Calculated properties

DD-PBE0 on HSE06 geometries predicts that Sb on Si's site next to Te on Si's site in diamond cubic Si (Fd-3m) (charge 0, spin 1/2, about C3v symmetry) (remark: the cell is far too small for this state) has a total antimony spin population of 0.01 electrons, a total silicon spin population of 0.96 electrons and a total tellurium spin population of 0.03 electrons.

rev-vdW-DF2 gives the reaction CHNH* → HCN* + H* on Al-terminated D023-ZrAl3(110) (remark: not checked against measurements) an energy of reaction with all species adsorbed separately of 0.13 eV.

DFT (PBEsol) predicts that ordered La-for-W substitution (1 per 16 W sites) in W (Im-3m) (neutral W15La cell of symmetry Pm-3m, in tension along [100], other stresses relaxed) has a true axial stress σ<sub>t</sub> under 1% tensile strain of 3.81 GPa, a true axial stress σ<sub>t</sub> under 2.5% tensile strain of 9.00 GPa, a true axial stress σ<sub>t</sub> under 5% tensile strain of 16.1 GPa, a true axial stress σ<sub>t</sub> under 7.5% tensile strain of 21.4 GPa, a true axial stress σ<sub>t</sub> under 8.8% tensile strain of 23.2 GPa and a true axial stress σ<sub>t</sub> under 10% tensile strain of 24.2 GPa.

HSE06 on r2SCAN geometries gives an O atom (bonded to 1 In and 2 Ga; 3.04 Å from the defect) at interstitial H (charge -1; as H on metal; nearest metals In at 1.9 Å, In at 1.9 Å, Ga at 2.3 Å, In at 3.2 Å and Ga at 3.3 Å) in amorphous ternary oxide containing indium and gallium in a mole ratio of 2 to 1 (remark: such values missed their lab check; a learned potential made the glass; usually not the lowest form at this charge) an oxygen-17 quadrupolar coupling C_Q of 3.52 MHz.

rev-vdW-DF2//r2SCAN+rVV10 gives the reaction Sn-O-H* + Sn(NMe2)4 → Sn-O-Sn(NMe2)3* + HNMe2 (next cycle's ligand exchange; following O-H* + SnCl4 → O-SnCl3* + HCl and then O-SnCl3* + H2O → O-SnCl2(OH)* + HCl and then O-SnCl2(OH)* + H2O → O-SnCl(OH)2* + HCl and then O-SnCl(OH)2* + H2O → O-Sn(OH)3* + HCl; the grafted Sn is bonded to one O and one OH of the surface) on α-cristobalite SiO2(101) with 4.9 single silanols per nm² (1.63 nm² cell) (remark: not checked against measurements; the starting surface has a lower form) an E<sub>ads</sub> before reaction (negative = bound) of -1.87 eV, a reaction energy after byproduct desorption, relative to the separated reactants of -1.21 eV, a reaction energy from separated reactants to separated products at the most favorable site found of -1.53 eV, a reaction energy ΔE from non-interacting reactants to adsorbed products, desorption not included of -2.50 eV and a desorption energy of the gas-phase product of 1.30 eV.

r2SCAN+rVV10 predicts that a monolayer of GaSe atop a polar In<sub>2</sub>Te<sub>3</sub> monolayer isostructural with α-In<sub>2</sub>Se<sub>3</sub> (2×2 on √3×√3 cells, rotated by 30°, the polar layer strained to fit, the polar layer's dipole away from GaSe, which lies on its sixfold side) (remark: not checked against measurements) has an interlayer binding energy of 12.08 meV/Å², a vdW gap d<sub>vdW</sub> (atomic plane to atomic plane) of 3.630 Å, a vacuum-to-vacuum electrostatic potential step (top minus bottom) of -0.924 V and an areal density of electrons transferred from the polar layer to GaSe of -1.50 ×10¹² cm⁻².

r2SCAN ΔSCF gives a Zr atom (bonded to 7 O at 2.00 to 2.53 Å and 1 N at 2.39 Å; bonded to the added N; 2.8 Å into the orthorhombic Hf0.5Zr0.5O2 from the electrode's outer plane that the polarization points away from) at interstitial N (1.4 Å outside the electrode's outer plane that the polarization points away from) in a stack of TiN(111)/o-Hf<sub>0.5</sub>Zr<sub>0.5</sub>O<sub>2</sub>/TiN(111) capacitor with 5.6 excess O atoms/nm² (remark: atoms' shifts narrowly missed their lab check; one small model of the interface; the oxide has a head-to-head domain wall; includes a wider rearrangement of the stack; atoms move off their sites; a final state screened by an electron from the metal, up to 1 eV under the poorly screened one; the oxide's binding energies are probably too high) a ΔBE (Zr 3d, Fermi-referenced solid minus vacuum-referenced ZrF<sub>4</sub> gas) of -9.32 eV.

HSE06 ΔSCF gives a Si atom (bonded to 3 N at 1.67 to 1.74 Å and 1 O at 1.87 Å; 1.9 Å from the defect's centre; 2.1 Å into the amorphous Si2N2O from the interface) at an N vacancy (charge +1; 2.7 Å into the amorphous Si2N2O from the interface) in a stack of Si<sub>2</sub>N<sub>2</sub>O/Si(001) (remark: atoms' shifts narrowly missed their lab check; one small model of the interface; atoms move off their sites; the frozen core made Si's shifts 12% too large in test molecules; includes this model's interface dipole) a Si 2p XPS chemical shift from the mean binding energy inside the defect-free silicon of 3.76 eV.

harmonic transition-state theory on r2SCAN+rVV10//rev-vdW-DF2 predicts that the reaction MoO2(CH3C(O)CHC(CH2)O)(acac)* → MoO2(acac)* + CH3C(O)CHC(CH2)O* on Mo(111) (acac: acetylacetonate) (remark: the same calculation in rev-vdW-DF2 missed its lab check on barriers) has a log10 k<sub>fwd</sub> (s⁻¹) at 400 °C of 9.6.

rev-vdW-DF2 gives the band of the rock of CH3 bonded to N (mixed with the Hf-N stretch of N bonded to two C and Hf; skeletal bend at N bonded to two C and two Ru; the 4th highest in wavenumber of 4 such; 2 modes per cell) at the reacting site after the step Hf(NMe2)4 → Hf(NMe2)3* + NMe2* on adsorbate-free Ru(0001) (1.0 nm² cell) (remark: such values missed their lab check in r2SCAN+rVV10; the product may have lower forms) an intensity-weighted band center in the harmonic approximation of 505 cm^-1.

r2SCAN with half a core hole gives an O atom (neighbours Ga at 1.90 Å (which has 5 O), Zn at 1.99 Å (5 O), In at 2.10 Å (6 O); 2.47 Å from the defect) at an O vacancy (charge 0; the missing O was bonded to 1 In and 2 Ga; nearest metals Ga at 1.5 Å, Ga at 1.7 Å, In at 2.7 Å, Ga at 3.3 Å and Zn at 3.6 Å) in a-In–Ga–Zn–O with cation ratio In:Ga:Zn = 3:2:1 (1 eV broadening, energy scale calibrated to ZnO's measured peak) (remark: such values missed their lab check; a learned potential made the glass) an O K-edge absorption onset at a cross section of 0.25 Mb of 531.47 eV, an intensity-weighted mean energy of the O K-edge absorption (528–548 eV) of 538.57 eV, an O K-edge XANES peak energy (peak 1 of 3) of 534.5 eV, a position of the 2nd of 3 oxygen K-edge absorption peaks of 537.7 eV and a position of the 3rd of 3 oxygen K-edge X-ray absorption peaks of 539.1 eV.

B3LYP-D4/C-PCM gives the intermediate in the aqueous cleavage of the Si-N bond of Si(NH2)(OH)2-NH2 (a cluster model of silicon nitride) by HF2⁻ with NH4⁺ (3 further explicit waters, etchant at 1 mol/L, its parts already together, associative path; at this point: adduct) a d(Si–N) for the bond to the leaving group of 1.977 Å, a new Si–F bond length of 1.725 Å and an entering group–reaction centre–leaving group bond angle of 178 °.

HSE06 on r2SCAN geometries gives an O atom (bonded to 1 In and 3 Zn; 2.82 Å from the defect) at interstitial H (charge -1; as H on metal; nearest metals Zn at 1.6 Å, Zn at 1.9 Å, In at 2.0 Å, Zn at 2.2 Å and In at 3.4 Å) in a-In–Ga–Zn–O with cation ratio In:Ga:Zn = 5:1:6 (remark: such values missed their lab check; a learned potential made the glass; usually not the lowest form at this charge) an oxygen-17 quadrupolar coupling C_Q of -1.39 MHz.

HSE06 on r2SCAN geometries gives an O atom (bonded to 1 In and 2 Zn; to 1 In and 3 Zn without the defect; 3.42 Å from the defect) at an O vacancy with one H 2.4 Å away (charge -1; as H on metal; the missing O was bonded to 2 In, 1 Ga and 1 Zn; the metals nearest to the vacant site are In at 1.7 Å, Ga at 1.9 Å, Zn at 2.3 Å, In at 2.6 Å and Zn at 3.4 Å) in amorphous In-Ga-Zn oxide (In:Ga:Zn = 1:3:6) (remark: such values missed their lab check; a learned potential made the glass; it may ionize in a larger cell; metals trap two of the electrons, and in HSE06 such forms are almost never as stable as charge +1) an oxygen-17 quadrupolar coupling C_Q of 4.95 MHz.

B3LYP-D4/C-PCM predicts that the first transition state in the aqueous cleavage of the Si-O bond of Si(OH)3-OSi(CH3)3 (a cluster model of a silylated oxide or low-k film) by water (helped by H3PO4) (3 further explicit waters, etchant at 1 mol/L, associative path; at this point: Si-O forms and H transfer) has a d(Si–O) for the bond to the leaving group of 1.642 Å, an imaginary frequency (absolute value) of 152 cm^-1, a forming Si–O bond distance of 2.287 Å and a ∠(incoming group···central atom–leaving group) of 84 °.

B2GP-PLYP-D3(BJ)//ωB97X-D3(BJ) predicts that the gas-phase dissociative ionization e⁻ + Cu(OH)(iPr-amd) → Cu(iPr-amd)⁺ + OH + 2 e⁻ (iPr-amd: N,N'-diisopropylacetamidinato) (remark: not checked against measurements) has a 0 K thermochemical threshold energy of 9.41 eV.